Simulation summary

1. ordered Y2Al0.5Ga0.5N3 (#8), in the In4AlGaN6 lattice: HSE03 theoretical direct gap E_g,dir 3.075 eV